Ba3SnS5 (I4/mcm) was studied in HSE06, where its electronic permittivity equals 4.98, its refractive index equals 2.23, its birefringence equals 0.049, its reflectance below the gap equals 0.145 and its electronic polarisability equals 34.6 Å³ per formula unit.
Ag2PdF4 (I4/mmm) was studied in HSE06, where its electronic permittivity equals 2.93, its refractive index equals 1.71, its birefringence equals 0.057, its reflectance below the gap equals 0.069 and its electronic polarisability equals 9.82 Å³ per formula unit.
MnTa2F12 (P-1) was studied in HSE06, where its electronic permittivity equals 2.22, its refractive index equals 1.49, its birefringence equals 0.009, its reflectance below the gap equals 0.039 and its electronic polarisability equals 14.1 Å³ per formula unit.
Within r2SCAN and r2SCAN+rVV10, Cs6K3AlSb4 (P63/mmc) is found to have an electronic permittivity of 6.02, an ionic permittivity of 4.57, a refractive index of 2.45, a birefringence of 0.293, a reflectance below the gap of 0.177 and an electronic polarisability of 88.9 Å³ per formula unit.
Within HSE06, AgVOF4 (P21/c) is found to have an electronic permittivity of 3.07, a refractive index of 1.75, a birefringence of 0.066, a reflectance below the gap of 0.075 and an electronic polarisability of 8.90 Å³ per formula unit.
Within HSE06, Ti7Sn3O20 (Cmmm) is found to have an electronic permittivity of 5.29, a refractive index of 2.30, a birefringence of 0.164, a reflectance below the gap of 0.155 and an electronic polarisability of 46.0 Å³ per formula unit.
PbZr3O7 (P21/m) was studied in HSE06, where its electronic permittivity equals 4.25, its refractive index equals 2.06, its birefringence equals 0.032, its reflectance below the gap equals 0.120 and its electronic polarisability equals 20.2 Å³ per formula unit.
Within HSE06, NbV3(PO4)6 (P1) is found to have an electronic permittivity of 3.78, a refractive index of 1.94, a birefringence of 0.077, a reflectance below the gap of 0.103 and an electronic polarisability of 51.3 Å³ per formula unit.